crystal, case, method, remark, result
otherwise H-passivated Si(001)-2×1 surface, "reaction AsH2* + H* → AsH* + H2(g) (elimination from an adsorbed fragment; the group's H leaves with the other site's H) at the two atoms of one dimer (Ge-AsH2 and Ge-H), 2.36 nm² cell", r²SCAN+rVV10, not checked against measurements; a spin crossing wasn't calculated, "activation barrier 1.80 eV; overall barrier (largest rise from any state to a later one, desorption included) 1.80 eV"
"CaTiO3 in the perovskite structure with 1 Al and 1 F substituting for Ti and O, respectively, per 8 f.u.", "lowest arrangement found, stress-free, space group P1, pseudocubic axes a ≤ b ≤ c", DFT (LDA), not checked against measurements; includes local shifts around the defects, mean polar displacement of Ti along a 0.005 Å; mean polar displacement of Ti along b 0.000 Å; mean polar displacement of Ti along c 0.036 Å
the gas-phase dissociative ionization e⁻ + In(EtCp)Me → In(EtCp) + CH3⁺ + 2 e⁻, -, r²SCAN-D4//ωB97X-D3(BJ), not checked against measurements, thermochemical threshold energy at 0 K 10.38 eV
Cu3Au-type HfIr3, -, DFT-PBEsol, not checked against measurements, electron-phonon coupling constant λ 0.386; transport electron-phonon coupling constant λ_tr 0.396; logarithmic average phonon energy ω_log 15.3 meV